Simulation summary

Formula & Space group & Theory & Remark & Energy of formation [eV per atom] & experimental value \\
\hline
Sc2HfZr3Al6 & C2 & PET-MAD-S 1.6 (machine-learned potential) & - & -0.47 & - \\
HfAu4Ag & C2/m & vdW-DF-cx & doubtful: it includes the strain energy of another functional's geometry & -0.32 & - \\
Mg4RhPd2Ag & R-3m & vdW-DF2 & doubtful: it includes the strain energy of another functional's geometry & -0.59 & - \\
ZnB2C8N8 & P-3m1 & PET-MAD-S 1.6+D3(BJ) (machine-learned potential) & - & 0.16 & - \\
Zn2Cd2SSe3 & P-421m & hybrid DFT (HSE06) & - & -0.80 & - \\
BaPbI & R-3m & DFT (r2SCAN) & doubtful: it includes the strain energy of another functional's geometry & -1.40 & - \\
HfTiVTe6 & P3m1 & DFT (LDA) & doubtful: it includes the strain energy of another functional's geometry & -0.58 & - \\
ScNiGa5 & P4/mmm & DFT (PBEsol) & - & -0.49 & - \\
Fe5Hg & Cmmm & DFT (LDA) & doubtful: it includes the strain energy of another functional's geometry & 0.24 & - \\
AuInSn & C2/m & PET-OMat-S (machine-learned potential) & - & -0.15 & - \\
ZrPtSn2S8 & C2/m & DFT (PBEsol) & - & -0.68 & - \\
Fe2P-type Pd2Si & - & SevenNet-0 (machine-learned potential) & - & -0.68 & formation enthalpy = -240.2 kJ/mol \\
SrAu4Bi4 & I4/m & PET-MAD-S 1.6 (machine-learned potential) & - & -0.24 & - \\
NbW3SSe7 & Cm & rev-vdW-DF2 & - & -0.67 & - \\
Sc5Ag4Zn & P4/mmm & optB86b-vdW & - & -0.32 & - \\
WSnS2Se2 & P-6m2 & r2SCAN+D3(BJ) & - & -0.40 & - \\
Ta2Co7 & C2/m & DFT (r2SCAN) & - & -0.11 & - \\
MgCu2In2S5 & Cc & DFT (PBEsol) & - & -0.69 & - \\
Li2N2C2SO & Pm & r2SCAN+D3(BJ) & - & -0.81 & - \\
Hf5SnN8 & F-43m & PET-OMAD-S (machine-learned potential) & - & -1.48 & - \\
KHgS & C2/m & DFT (PBEsol) & - & -0.68 & - \\
Al5N3Sb2 & I4/mmm & DFT (r2SCAN) & - & -0.42 & - \\
RbNaPb2Bi2 & P3m1 & r2SCAN+SOC & - & -0.32 & - \\
NiLi2CuO4 & P2/m & vdW-DF & doubtful: it includes the strain energy of another functional's geometry & -1.23 & - \\
Ni7Cu2 & P-31m & DFT (LDA) & doubtful: it includes the strain energy of another functional's geometry & 0.03 & - \\
Y3Se2 & R-3m & SevenNet-0 (machine-learned potential) & - & -1.38 & - \\
Ba2YTaO6 & P4/mmm & DFT (r2SCAN) & - & -3.38 & - \\
TlGaSeTe & P-6m2 & HSE06+D3(BJ) & - & -0.27 & - \\
CrPt4Au3 & I4/mmm & DFT (r2SCAN) & doubtful: it includes the strain energy of another functional's geometry & -0.07 & - \\
TaAsSe & P4/nmm & WC & doubtful: it includes the strain energy of another functional's geometry & -0.25 & - \\
Hf3Pd & Pm-3n & DFT (PBEsol) & - & -0.29 & - \\
Y2AsSb & P-3m1 & hybrid DFT (HSE06) & doubtful: it includes the strain energy of another functional's geometry & -1.53 & - \\